Formula  Space group  System  Theory  Remark  Mean density of states in a window of roughly ±0.2 eV centred on EF [states/eV per atom]
(110) CsCl-type AlY surface  -  7.6 Å film  HSEsol  -  0.642
intermetallic HfPd4Zn5  No. 123  -  HISS  -  0.281
chromium nitride (Cr4N)  No. 43  -  DFT (LDA)  -  1.069
(100) Sb5Se5S2 surface  No. 12  6.6 Å film  DFT (LDA)  doubtful  0.257